{"compound": "monoclinic lithium aluminum gallium oxide (Li3Al2GaO6)", "space_group": "C2/m", "method": "DFT (r2SCAN)", "atomic volume [Å³ per atom]": 8.3}
{"compound": "Bi1 Sb1 Sn1 Te4", "system": "v_Te[0] center (next to 3 Sb and 3 Sn) in a sheet, supercell size: 28 atoms", "method": "PBE+D3", "theoretical max. energy gap near E_F [eV]": 0.224, "theoretical highest occupied to lowest unoccupied eigenvalue gap [eV]": 0.160}
{"compound": "orthorhombic titanium platinum aluminum arsenide (Ti2Pt2AlAs)", "space_group": "Pmn2_1", "system": "(100) face, 7.7 Å thick", "method": "DFT (PBEsol)", "DOS near E_F (about ±0.2 eV) [states/eV per atom]": 0.873}
{"compound": "TiP-type ZrAs", "system": "H_i[0] center, supercell size: 32 atoms", "method": "DFT (PBE)", "maximum atomic displacement in the host lattice [Å]": 0.280}